Calculated properties

compound & system & method & remark & result \\
\hline
alpha-quartz GeO2 & interstitial nickel atom & DD-RSH-CAM & a lower state may be missing; less sure for a partly filled d or f shell; a charge may not be stable; the host's gap may be too wide; this method missed its lab check & transition level ε(0/−1) measured from the VBM 8.37 eV; transition level ε(0/−1) measured down from the CBM 0.01 eV \\
amorphous Ga-Zn-O with Ga:Zn = 1:2 & O atom (neighbours Ga at 1.96 Å (which has 4 O), Zn at 2.02 Å (4 O), Ga at 2.07 Å (4 O), Zn at 2.10 Å (4 O); 2.48 Å from the defect) at an O vacancy (charge +2; the missing O was bonded to 1 Ga and 3 Zn; nearest metals Ga at 2.1 Å, Zn at 2.3 Å, Zn at 2.4 Å, Zn at 2.5 Å and Zn at 3.2 Å) & HSE06 ΔSCF on r²SCAN geometries & not checked against measurements; a learned potential made the glass; without the cell's charged background, about 0.2 eV higher per unit of positive charge & core-electron binding energy shift ΔCEBE of O 1s from the O mean in the defect-free film 0.95 eV \\
reactant complex of the gas-phase oxidative addition CuCp + SiH2Cl2 → Cu(SiH2Cl)CpCl & singlet & ωB97M-V//ωB97X-D3(BJ) & not checked against measurements & H_rel (298 K, separated reactants as zero) -86.5 kJ/mol \\
Ce-doped polar orthorhombic ZrO2 (Pca2₁) with Ce on 6.25% of cation sites & (111) film at +1% biaxial strain, one quasi-random Zr30Ce2O64 cell, uniform polarization reversal through the tetragonal structure & r²SCAN+rVV10 & not checked against measurements & energy barrier for polarization reversal 28.5 meV per formula unit; total energy change on polarization reversal with the dopant configuration frozen 0.2 meV per formula unit; spontaneous polarization P_s (half the switched charge along c) 48.3 μC/cm²; spontaneous polarization P_s perpendicular to the film plane 27.8 μC/cm² \\
adsorbed N atom on the bare (110) surface of niobium & coverage 0.81 per nm² & RPBE & the same calculation in r2SCAN+rVV10 missed its lab check & adsorption energy E_ads (negative = exothermic) -7.26 eV; E_ads (vs. ½ N2) -2.20 eV \\
transition state in the aqueous oxidation of the Ge-Ge bond of GeH(GeH3)2-GeH3 (a cluster model of germanium) by H2O2 with NH3 & 3 further explicit waters, etchant at 1 mol/L, its parts already together, one-step oxidation; at this point: 2 Ge-O bonds form, Ge-Ge breaks and O-O breaks & ωB97M-V/SMD//B3LYP-D4 & - & Wiberg index of the scissile Ge–Ge bond to the leaving group 0.72; intrinsic atomic orbital (IAO) charge on the Ge center 0.12 e; IAO charge q(Ge) of the leaving atom 0.40 e; Ge-O Wiberg bond order (forming bond) 0.25 \\
amorphous In-Ga-O with In:Ga = 3:1 & O atom (bonded to 2 In and 2 Ga; 2.83 Å from the defect) at interstitial H (charge -1; as H on metal; nearest metals Ga at 1.7 Å, In at 2.3 Å, Ga at 2.9 Å, Ga at 3.2 Å and In at 3.3 Å) & r²SCAN & such values missed their lab check; a learned potential made the glass; usually not the lowest form at this charge & nuclear quadrupole coupling constant C_Q of ¹⁷O 4.06 MHz; EFG asymmetry parameter η 0.18 \\
gaseous isocyanic acid (HNCO) & N atom (bonded to H and C), isolated molecule & all-electron r²SCAN ΔSCF on r²SCAN+rVV10 geometries & - & ΔBE(N 1s) vs. gas-phase NH3 (reference N bonded to 3 H) 0.89 eV \\